Calculated properties

Crystal, System, Functional, Distance from Ni to its nearest bonded O neighbour [Å], Longest Ni–O bond [Å], Δz above the uppermost heavy atom of the adsorbate-free surface [Å]
low-cristobalite SiO2 (101) facet terminated by single silanols at 4.9/nm², "Ni atom (in a molecule with no bond to the surface; bonded to 4 O) of intact adsorbed Ni(acac)2, adsorbate coverage of 0.61 per nm²", r²SCAN+rVV10, 1.82, 1.84, 1.8